GGA-PBEsol gives As substituting for Si (next to 2 Nb, 6 Si and 4 Ta) in NbTaSi2 in Pmm2 (12.5% As) a density of states within about 0.4 eV of the Fermi energy of 0.453 states/eV per atom.